DFT results

r²SCAN+rVV10 run on hydroxylated monoclinic HfO2(-111), with 2.3 terminal OH and 2.3 bridging OH per nm², reaction O-H* + VOCl3 → O-VOCl2* + HCl (first ligand exchange), 1.31 nm² cell (remark: this method missed its lab check on barriers; a lower path may exist; the path ends above the lowest product, and the step's own rise may be far lower; the products lie above the transition state; the saddle covers only part of the step; the saddle may be that of another motion) finished: energetic span of the reaction path, desorption included (largest rise from any state to a later one) = 0.62 eV
rev-vdW-DF2//r²SCAN+rVV10 run on α-cristobalite SiO2(101) with 4.9 single Si-OH groups per nm², reaction O-Ni(iPr-amd)* + N2H4 → O-Ni(NHNH2)* + HiPr-amd (co-reactant's ligand exchange; following O-H* + Ni(iPr-amd)2 → O-Ni(iPr-amd)* + HiPr-amd; the grafted Ni is bonded to one O and one OH of the surface; iPr-amd = N,N'-diisopropylacetamidinato), slab model with a 1.63 nm² lateral cell (remark: r2SCAN+rVV10 missed its lab check on barriers; a higher saddle may lie on the way; a spin crossing wasn't calculated; the path ends above the lowest product, and the step's own rise may be far lower; the reference surface isn't in its lowest form; the reference surface relaxed to a lower form; the surface rearranged as it relaxed) finished: energetic span of the reaction path, desorption included (largest rise from any state to a later one) = 2.40 eV
HSE06-D3(BJ)//r²SCAN+rVV10 run on fluorinated α-Al2O3(0001), with 10.2 F per nm², ligand transfer F* + TiCl4 → Cl* + TiFCl3, which hands Cl to a top Al atom (originally bonded to 2 O and 2 F), 1.37 nm² cell (remark: r2SCAN+rVV10 missed its lab check on barriers; a higher saddle may lie on the way; a lower path may exist; a more strongly bound state lies off this path; the starting site has a lower form) finished: effective barrier including desorption, defined as the largest rise from any state to a later state = 0.99 eV